Simulation summary

According to RPBE, the tungsten molybdenum nitride WMoN2 [P3m1, #156] (+1% uniaxial strain along [11-20]) has a density of states N(E) averaged over approximately EF ± 0.2 eV of 0.678 states/eV per atom. According to GGA-PBEsol, the Ru-Rh-Al compound RuRhAl2 [Fm-3m, #225] has a density of states N(E) averaged over approximately EF ± 0.2 eV of 0.288 states/eV per atom, an avg. Fermi velocity vF of 7.902 10⁵ m/s, a Hill shear modulus of 127.4 GPa, a Hill-averaged Young's modulus of 320.0 GPa, an elastic stiffness constant C11 of 390.2 GPa and an elastic stiffness constant C12 of 132.9 GPa. According to GGA-PBEsol, the cerium iridium silicide CeIrSi3 [I4mm, #107] (remark: doubtful) has a density of states N(E) averaged over approximately EF ± 0.2 eV of 1.101 states/eV per atom and a spin polarisation near the Fermi level of 36.17 %. According to WC, NbZr2O6 [P-3m1] (+3.6% biaxial strain in the (0001) plane) (remark: doubtful: the average over energy may be far from the value at the Fermi level itself, and can even change the other way) has a density of states N(E) averaged over approximately EF ± 0.2 eV of 0.639 states/eV per atom. At the GGA-PBE level, PdPtNi2 [P4mm] shows a density of states N(E) averaged over approximately EF ± 0.2 eV of 1.386 states/eV per atom, an avg. Fermi velocity vF of 2.696 10⁵ m/s, a spin polarisation near the Fermi level of -57.50 %, a maximum site-projected spin moment of 0.774 Bohr magnetons, a Drude plasma energy ħω_p averaged over directions of 5.877 eV and an intraband plasma frequency ωp (E ∥ ab) of 6.205 eV. At the WC level, Pb2GeSi5 [Cmm2, #35] shows a density of states N(E) averaged over approximately EF ± 0.2 eV of 0.070 states/eV per atom. At the GGA-PBE level, the Pr-Mn-Co compound PrMnCo [Ima2, #46] (-2.4% biaxial strain in the (001) plane) (remark: doubtful) shows a density of states N(E) averaged over approximately EF ± 0.2 eV of 2.279 states/eV per atom. At the GGA-PBE level, NbIr3 [Pm-3m] shows a density of states N(E) averaged over approximately EF ± 0.2 eV of 0.409 states/eV per atom, an avg. Fermi velocity vF of 5.956 10⁵ m/s, a Hill shear modulus of 199.3 GPa, a Hill-averaged Young's modulus of 495.3 GPa, an elastic stiffness constant C11 of 511.2 GPa and an elastic stiffness constant C12 of 224.7 GPa. At the RPBE level, palladium ditelluride [P-3m1, #164] shows a density of states N(E) averaged over approximately EF ± 0.2 eV of 0.492 states/eV per atom and an avg. Fermi velocity vF of 6.107 10⁵ m/s. According to GGA-PBE, the hafnium zirconium titanium nitride HfZr2TiN4 [Pmm2, #25] has a density of states N(E) averaged over approximately EF ± 0.2 eV of 0.372 states/eV per atom. At the vdW-DF-cx level, SbGaSe2Te [Cm, #8] shows a density of states N(E) averaged over approximately EF ± 0.2 eV of 0.312 states/eV per atom. At the GGA-PBEsol level, Sc2In2As3N [I4/mmm] (remark: doubtful) shows a density of states N(E) averaged over approximately EF ± 0.2 eV of 0.168 states/eV per atom. According to r²SCAN, Pd3In [Pm-3m] has a density of states N(E) averaged over approximately EF ± 0.2 eV of 0.701 states/eV per atom, an avg. Fermi velocity vF of 3.842 10⁵ m/s, a Hill shear modulus of 42.18 GPa, a Hill-averaged Young's modulus of 116.3 GPa, a ΔE relative to I4/mmm (form 1) of 31.58 meV atom⁻¹ and a Hill-averaged Poisson ratio of 0.379. At the DFT-LDA level, gamma′-Fe4C (+2.4% uniaxial strain along [110]) shows a density of states N(E) averaged over approximately EF ± 0.2 eV of 1.078 states/eV per atom, a spin polarisation near the Fermi level of -63.61 % and a maximum site-projected spin moment of 2.892 Bohr magnetons. At the GGA-PBEsol level, the tungsten niobium carbide WNb2C3 [P-3m1, #164] shows a density of states N(E) averaged over approximately EF ± 0.2 eV of 0.408 states/eV per atom. At the GGA-PBEsol level, a sheet of WTe2 (-0.75% biaxial strain in its plane) shows a density of states N(E) averaged over approximately EF ± 0.2 eV of 0.177 states/eV per atom, an energy relative to the unstrained structure of 2.002 meV atom⁻¹ and a mean in-plane 2D stress (positive = tensile) of -1.090 N/m. At the PW91 level, the Au-Ga compound Au5Ga [R32, #155] shows a density of states N(E) averaged over approximately EF ± 0.2 eV of 0.324 states/eV per atom. According to GGA-PBEsol, the iridium platinum nickel silicide IrPtNi2Si4 [Pm, #6] (+1.2% biaxial strain in the (100) plane) has a density of states N(E) averaged over approximately EF ± 0.2 eV of 0.306 states/eV per atom, an energy relative to the unstrained structure of 4.066 meV atom⁻¹ and a mean biaxial stress (tension positive) of 4.022 GPa. At the SCAN level, potassium hexachloromolybdate(IV) [Fm-3m, #225] shows a density of states N(E) averaged over approximately EF ± 0.2 eV of 0.482 states/eV per atom, a spin polarisation near the Fermi level of 100 % and a maximum site-projected spin moment of 1.775 Bohr magnetons. According to GGA-PBE, Si2CGe [Pmn2_1, #31] (+1.5% biaxial strain in the (001) plane, other dimensions held) has a density of states N(E) averaged over approximately EF ± 0.2 eV of 0.181 states/eV per atom. At the GGA-PBEsol level, NaCl-type lanthanum bismuthide shows a density of states N(E) averaged over approximately EF ± 0.2 eV of 0.155 states/eV per atom, an avg. Fermi velocity vF of 5.200 10⁵ m/s, a Hill shear modulus of 28.20 GPa, a Hill-averaged Young's modulus of 71.69 GPa, an elastic stiffness constant C11 of 132.0 GPa and an elastic stiffness constant C12 of 12.36 GPa. At the DFT-LDA level, TiNiSi2 [P4/mmm] (+2.4% uniaxial strain along [001], other dimensions held) shows a density of states N(E) averaged over approximately EF ± 0.2 eV of 0.488 states/eV per atom, an avg. Fermi velocity vF of 4.198 10⁵ m/s, an energy relative to the unstrained structure of 6.099 meV atom⁻¹ and a uniaxial stress (+ tensile, − compressive) of 6.606 GPa. According to GGA-PBEsol, MnFePdNi5 [P4/mmm] has a density of states N(E) averaged over approximately EF ± 0.2 eV of 0.764 states/eV per atom, a spin polarisation near the Fermi level of -32.16 % and a maximum site-projected spin moment of 3.147 Bohr magnetons. At the DFT-LDA level, an ultrathin sheet of Ti2S3Se (on the lattice of Mo2S3Se) (remark: doubtful) shows a density of states N(E) averaged over approximately EF ± 0.2 eV of 0.307 states/eV per atom.